First-principles data

Task: estimate the r²SCAN result for orthorhombic UCdO$_{4}$ (Cmmm, no. 65) (+2.4% uniaxial strain along [001], other dimensions held).
Answer: lowest optical-branch frequency at the BZ center (negative for an imaginary mode) 101.6 cm^-1, average electronic part of the relative permittivity 4.888 and n$_{∞}$ (orientational average) 2.211

Task: estimate the WC result for cubic LiGaC$_{4}$N$_{4}$ (P-43m, no. 215).
Answer: lowest optical-branch frequency at the BZ center (negative for an imaginary mode) 56.02 cm^-1

Task: estimate the MACE-MPA-0 (machine-learned potential) result for orthorhombic InAlPAs (Pmn2$_{1}$, no. 31).
Answer: lowest optical-branch frequency at the BZ center (negative for an imaginary mode) 67.08 cm^-1

Task: estimate the LDA result for hexagonal MgNi$_{2}$Al (P6$_{3}$/mmc, no. 194).
Answer: lowest optical-branch frequency at the BZ center (negative for an imaginary mode) 113.3 cm^-1

Q: What does MACE-MPA-0 (machine-learned potential) give for tetragonal Sc$_{3}$CoIn$_{2}$ (P4/mmm, no. 123)?
A: The lowest optical-branch frequency at the BZ center (negative for an imaginary mode) is 64.91 cm^-1.

Q: What does SevenNet-l3i5 (machine-learned potential) give for orthorhombic Sr$_{3}$Mn$_{2}$O$_{5}$ (Cmmm, no. 65)?
A: The lowest optical-branch frequency at the BZ center (negative for an imaginary mode) is -69.45 cm^-1.

Task: estimate the PET-OMat-S (machine-learned potential) result for tetragonal WRhNiAg (P4mm, no. 99).
Answer: lowest optical-branch frequency at the BZ center (negative for an imaginary mode) 93.59 cm^-1

Task: estimate the PET-OMat-S (machine-learned potential) result for tetragonal BeHg$_{3}$S$_{4}$ (I-42m, no. 121).
Answer: lowest optical-branch frequency at the BZ center (negative for an imaginary mode) 34.78 cm^-1

Q: What does PET-MAD-S 1.6 (machine-learned potential) give for hexagonal Cs$_{2}$AgAuTe$_{2}$ (P-6m2, no. 187)?
A: The lowest optical-branch frequency at the BZ center (negative for an imaginary mode) is 29.44 cm^-1.

Task: estimate the PET-OMat-S (machine-learned potential) result for Zr2W3Cr (R-3m).
Answer: lowest optical-branch frequency at the BZ center (negative for an imaginary mode) 131.7 cm^-1

Task: estimate the HSE06+D3(BJ) result for monoclinic C$_{2}$H$_{12}$F$_{6}$N$_{2}$Si (C2/c, no. 15) (at 3 GPa) (remark: doubtful: this method may have relaxed the cell to another structure than the given one).
Answer: lowest optical-branch frequency at the BZ center (negative for an imaginary mode) 39.54 cm^-1

Q: What does r²SCAN give for tetragonal Fe$_{7}$Mn$_{3}$PdNi$_{3}$ (P4mm, no. 99) (remark: doubtful)?
A: The lowest optical-branch frequency at the BZ center (negative for an imaginary mode) is 47.98 cm^-1.

Task: estimate the MACE-MPA-0 (machine-learned potential) result for hexagonal NbCu$_{2}$ (P6/mmm, no. 191).
Answer: lowest optical-branch frequency at the BZ center (negative for an imaginary mode) 72.21 cm^-1

Task: estimate the BEEF-vdW result for ScTaN2O (P4mm).
Answer: lowest optical-branch frequency at the BZ center (negative for an imaginary mode) 71.05 cm^-1

Q: What does PBEsol+D3(BJ) give for tetragonal AuGaSe$_{2}$ (P-4m2, no. 115)?
A: The lowest optical-branch frequency at the BZ center (negative for an imaginary mode) is -32.72 cm^-1.

Q: What does PET-OMAD-S (machine-learned potential) give for rhombohedral Hf$_{2}$AlN (R3m, no. 160)?
A: The lowest optical-branch frequency at the BZ center (negative for an imaginary mode) is 110.0 cm^-1.